Computed values

the third transition state in the aqueous cleavage of the Si-O bond of Si(OH)2F-OH by HF2⁻ with NH4⁺ (3 further explicit waters, etchant at 1 mol/L, its parts already together, associative path; at this point: Si-O breaks) was studied in B3LYP-D4/C-PCM, where its Si–O(leaving group) distance equals 2.344 angstrom and its imag. freq. (abs. value) equals 56 cm^-1. Within DFT (r2SCAN), B incorporated on the Ga sublattice adjacent to Mn incorporated on the Ga sublattice in hexagonal gallium nitride (ground-state configuration in each charge state) (remark: not checked against measurements) is found to have an E(+1/0) - E_VBM of 0.81 eV, a shift per unit pressure of the (+1/0) defect level measured from the valence band edge, ET − EV of 8 meV/GPa and a pressure coefficient of EC − ε(+1/0) of 28 meV/GPa. an extra P atom in amorphous Mo2C (relaxed from the largest voids, mean over sites) was studied in DFT (r2SCAN) (remark: this method missed its lab check; a learned potential made the glass; single hops understate the barrier to diffusion), where its minimum migration energy for one hop equals 1.38 eV and its saddle-point energy of the lowest-barrier hop relative to bulk P equals 1.11 eV. Within hybrid DFT (HSE06), an O vacancy with added H and OH near the interface of Si4O5N2 on Si(001) (0.3 Å deep in a-Si4O5N2, measured from interface 1) (remark: one site in one model; a lower structure may be missing; its depth differs with its charge; not checked against measurements) is found to have a passivation reaction energy (exothermic negative), exchanging atoms with H2 and O2 gas molecules, Fermi level at mid-gap of silicon of -4.06 eV and a passivation reaction energy (negative if exothermic) from H2O (Fermi level at mid-gap of Si) of -1.45 eV. Within LAK on r2SCAN geometries, an O atom (bonded to 2 Ga and 1 Zn; 3.50 Å from the defect) at an O vacancy holding two H (charge +2; as one H on metal and a hydroxyl; the missing O was bonded to 1 Ga and 3 Zn; nearest metals Zn at 1.8 Å, Zn at 1.9 Å, Ga at 2.2 Å, Zn at 2.9 Å and Ga at 3.3 Å) in amorphous mixed oxide of indium, gallium and zinc in the atomic proportions 1:3:2 (remark: such values missed their lab check; a learned potential made the glass) is found to have a ¹⁷O quadrupolar coupling constant C_Q of -3.94 MHz. Within rev-vdW-DF2, the band of the bend of OH bonded to Hf and Si (one mode per cell) at the reacting site before the step O-HfCl3* + MeNH2 → O-HfCl2(NHMe)* + HCl (earlier: HfCl4 binds at O-H and loses Cl as HCl) on α-cristobalite SiO2(101) surface with 4.9 single silanol groups per nm² (1.6 nm² per periodic cell) (remark: such values missed their lab check in r2SCAN+rVV10) is found to have a harmonic vibrational wavenumber ν̃ of 1124 cm^-1. the transition state of the gas-phase reaction Ru(dmpd)2 + SiH(NH2)3 → RuH(dmpd) + Si(NH2)3(CH(C(CH2)(CH3))2) (singlet path; second reactant: a molecular model of a hydride on nitride; surface modeled: silicon nitride; dmpd: 2,4-dimethylpentadienyl) was studied in ωB97X-D3(BJ) (remark: another of the model's groups binds in the highest saddle, which may lie too low), where its unsigned imaginary frequency νi equals 87 cm^-1, its length of the additional Ru-Si bond between the two reactants equals 2.30 angstrom, its Mayer bond order for the additional inter-reactant Ru-Si bond equals 0.64, its length of the additional Ru-N bond between the two reactants equals 2.22 angstrom, its Mayer bond order for the additional inter-reactant Ru-N bond equals 0.32 and its net Hirshfeld charge on the first reactant moiety equals -0.07 e. Within DD-PBE0 on HSE06 geometries, C on O's site next to La on Al's site in α-Al2O3 (space group R-3c) (charge +1, spin 1/2, about C1 symmetry, nucleus: Al with 4 O at 1.75 to 2.14 Å and 1 C at 1.94 Å, 1.94 Å from the atom with the most spin) (remark: this charge is never the stable one; the isotropic part lacks core polarization) is found to have an a_iso(²⁷Al) of 85.3 MHz and a ²⁷Al dipolar hyperfine coupling b (A∥ = a_iso + 2b) of 8.46 MHz. An ordered monolayer of the amine C4H11N (R-NH2 → RNH2*, R = butyl) on bare Nb(110) (4.34 molecules per nm², 1 per cell) was studied in optB88-vdW on rev-vdW-DF2 geometries (remark: this kind of calculation missed its lab check; such changes were mostly too negative; noisy by about 0.05 eV), where its coating-induced work function change equals -2.48 eV. the wet-etch step in which aqueous OH⁻ breaks the Si-Ge bond of the SiGe cluster model Si(SiH3)2(OH)-GeH3 (microsolvated by 3 extra waters, 1 mol/L etchant, associative route) was studied in ωB97M-V/SMD//B3LYP-D4 (remark: this method missed its lab check; ωB97M-V's barriers for Ge and SiGe are far above those from measured etch rates), where its Gibbs free energy barrier at 25 °C (largest rise from the reactants or any preceding minimum) equals 48.5 kJ/mol, its lg(k/s⁻¹) per bond from Eyring theory at 25 °C and c(etchant) = 1 mol/L equals 4.3 and its decimal logarithm of the second-order Eyring rate coefficient per bond in dm³ mol⁻¹ s⁻¹ at 25 °C and infinite dilution equals 7.3. the elementary step CoCl2(ads) + Si(ads) → CoCl(ads) + SiCl(ads) on Si-terminated CoSi2(111) at a precoverage of 16.1 Si nm⁻² (slab cell with a surface area of 1.12 nm²) was studied in harmonic transition-state theory on r2SCAN+rVV10//rev-vdW-DF2 (remark: the same calculation in rev-vdW-DF2 missed its lab check on clean surfaces' barriers; the barrier may be too low, as DFT didn't follow the whole path; DFT didn't follow the whole path), where its log10 kb (s⁻¹ per site, unit coverages) at 300 °C equals 8.3. Within HISS, an O vacancy with Mg in place of Hf beside it near the interface of amorphous HfO2 on amorphous SiO2 (1.2 Å deep in a-HfO2, measured from interface 1) (remark: one site in one model; a nearby site is lower; a lower state of another sort isn't counted; a lower structure may be missing; a hybrid's energy for a metal is a doubtful reference; not checked against measurements) is found to have a passivation reaction energy (negative if exothermic) exchanging atoms with hcp Mg and hcp Hf (Fermi level at mid-gap of amorphous HfO2) of 2.33 eV. Within DFT (r2SCAN), an O atom (bonded to 2 In and 2 Zn; 2.87 Å from the defect) (the higher in shift of 2 such) at an O vacancy holding one H (charge -1; as H on metal; the missing O was bonded to 2 In and 2 Zn; nearest metals Zn at 1.9 Å, In at 2.1 Å, Zn at 2.4 Å, In at 2.5 Å and Zn at 2.9 Å) in amorphous In-Zn oxide (In:Zn = 1:2) (remark: not checked against measurements; a learned potential made the glass; it may ionize in a larger cell; metals trap two of the electrons, and in HSE06 such forms are almost never as stable as charge +1; includes a lasting rearrangement of the glass; without the cell's charged background, about 0.2 eV higher per unit of positive charge; with the core hole its sign may differ) is found to have an initial-state chemical shift of the O 1s binding energy from its mean in the defect-free film of 0.02 eV and an initial-state O 1s core-level binding energy shift relative to the same atom in the defect-free structure of 0.07 eV. thermal ALD of W on W(110) from W(CO)6, then O2 (doses: 10 Pa for 2 s then 100 Pa for 10 s, with 5 s purges) was studied in a mean-field microkinetic model on RPBE//rev-vdW-DF2 (worse than guessing on published processes) (remark: this model missed its lab check; the growth of metal is probably false, as such processes give oxides; the model has no sink for the precursor's carbon, so any that stays limits growth; saturation is unsure, as dense layers rebuild the surface; no growth of W, with solid W17O47 favoured; that may be false, as this functional puts deposition too far uphill), where its net W deposition per ALD cycle at 300 °C equals 0.00 atoms/nm². Within r2SCAN-D4//ωB97X-D3(BJ), gas-phase DEA of PtF(acac) releasing the acac⁻ anion and neutral PtF (acac: acetylacetonato) (remark: not checked against measurements) is found to have a thermodynamic threshold energy at 0 K of 1.47 eV. A C atom (in C2H6Al; bonded to 3 H and Al; C-Al 1.96 Å) of reacted AlMe3 (split into C2H6Al (on O) and CH3 (on Zn)) on hydroxylated (0001) slab of wurtzite ZnO (bridging OH: 5.6 nm⁻²) (surface concentration Γ = 0.92 nm⁻²) was studied in r2SCAN ΔSCF on r2SCAN+rVV10 geometries (remark: its lab check passed, but had no case like this; the slab has an unscreened polarization field; the slab's own field lowers the top's lines by roughly 0.2 eV against the substrate's; other products may be lower), where its C 1s BE (vs. E_vac of the adsorbate-free surface, one-point calibration to experiment) equals 286.44 eV. AlH(CH3)2 + SiHCl → AlH(SiHClCH3)(CH3) (insertion, gas phase) was studied in ωB97X-D3(BJ) (remark: an atom bridges the metal and another atom in the product), where its 298 K reaction entropy at 1 bar equals -170.9 J/(mol K) and its zero-point energy correction to the reaction enthalpy equals 14.9 kJ/mol. An O atom (bonded to 2 Ga and 1 Zn; to 2 Ga and 2 Zn without the defect; 2.79 Å from the defect) at an O vacancy holding two H (charge 0; as two H on metals; the missing O was bonded to 2 Ga and 1 Zn; nearest metals Ga at 1.8 Å, Zn at 2.0 Å, Ga at 2.8 Å, Zn at 3.2 Å and Zn at 3.3 Å) in amorphous Ga-Zn mixed oxide with a molar Ga-to-Zn ratio of 1:5 was studied in DFT (r2SCAN) (remark: not checked against measurements; a learned potential made the glass; includes a lasting rearrangement of the glass; with the core hole its sign may differ), where its initial-state chemical shift of the O 1s binding energy from its mean in the defect-free film equals 0.61 eV and its initial-state O 1s core-level binding energy shift relative to the same atom in the defect-free structure equals 0.14 eV. Si incorporated on the Y sublattice adjacent to Zr incorporated on the Y sublattice in cubic yttrium oxide (charge -2, C1 symmetry, atom: the defect's Si, with 2 O as neighbours) was studied in DFT (r2SCAN), where its highest single-atom vibrational wavenumber with all other atoms frozen equals 420 cm^-1, its Einstein wavenumber along the intermediate principal axis (all other atoms fixed) equals 370 cm^-1 and its Einstein-oscillator wavenumber ν̃_E for one atom vibrating along its axis of smallest force constant in an otherwise rigid lattice equals 221 cm^-1. An ordered monolayer of the thiol C12H23F3S (R-SH → RS* + ½ H2, R = 12,12,12-trifluorododecyl) on clean TiN(100) (3.2 molecules/nm², 2 per cell) was studied in BEEF-vdW on rev-vdW-DF2 geometries (remark: not checked against measurements), where its ΔE_rxn per molecule (vs uncoated surface + gas, negative if favourable) equals -1.68 eV and its φ (uncoated substrate) equals 3.14 eV. An In atom (bonded to 6 O at 2.08 to 2.32 Å) (the 2nd highest in coupling of 3 such) in amorphous mixed oxide of indium, gallium and zinc in the atomic proportions 3:1:1 (non-defective cell, melt-quench realization 5) was studied in LAK on r2SCAN geometries (remark: such values missed their lab check, which had only other elements; a learned potential made the glass), where its ¹¹⁵In nuclear quadrupole coupling constant (C_Q) equals -204 MHz. Be incorporated on the In sublattice adjacent to a vacancy on the P sublattice in ZB indium phosphide (q = +2, C3v) was studied in DFT (r2SCAN) (remark: the defect has a further local mode, which wasn't calculated; further local modes may be missing), where its average distance between the defect Be and its 3 neighbouring P atoms in a supercell of 64 lattice sites sampled at a single k-point equals 2.168 angstrom and its net spin magnetic moment equals 0 μB. wurtzite AlN with Zr on 6.25% of the cation sites and compensating vacancies on 2.08% of the cation sites ((0001) film at 0% biaxial strain, one quasi-random Al44Zr3N48 cell, lowest unconstrained path found for polarization reversal in 48 formula units) was studied in HSE06 on r2SCAN+rVV10 geometries (remark: not checked against measurements), where its ferroelectric switching barrier equals 78.4 meV per formula unit. gaseous Zr(NEtMe)2 (name: bis(ethylmethylamido)zirconium) was studied in G0W0@ωB97X-D3(BJ)//ωB97X-D3(BJ) (remark: not checked against measurements; a ground state's spin is unsure; spin-contaminated), where its ionization energy of occupied level 13, counted from the highest, degenerate levels grouped equals 15.6 eV, its ionization energy of occupied level 14, counted from the highest, degenerate levels grouped equals 15.9 eV, its ionization energy of occupied level 15, counted from the highest, degenerate levels grouped equals 19.2 eV, its ionization energy of occupied level 16, counted from the highest, degenerate levels grouped equals 21.5 eV, its ionization energy of occupied level 17, counted from the highest, degenerate levels grouped equals 23.9 eV and its ionization energy of occupied level 18, counted from the highest, degenerate levels grouped equals 27.0 eV.